{"formula": "GeSb2SeTe3", "case": "sheet", "xc": "DFT-PBEsol", "unit-cell edge length a [Å]": 4.139, "mean nearest-neighbour distance [Å]": 2.919, "thickness d from the bottommost to the topmost atom [Å]": 10.64, "shortest Te–X distance (X in the first shell) [Å]": 2.786, "longest Te bond length in the first coordination shell [Å]": 3.184}
{"formula": "Bi2ScAlO6", "sg": "P4/mmm", "xc": "DFT-PBEsol", "unit-cell edge length a [Å]": 3.921, "cell length c [Å]": 7.701, "crystal density [g/cm³]": 8.216, "mean nearest-neighbour distance [Å]": 2.061, "shortest Al–X distance (X in the first shell) [Å]": 1.801, "longest Al bond length in the first coordination shell [Å]": 1.961}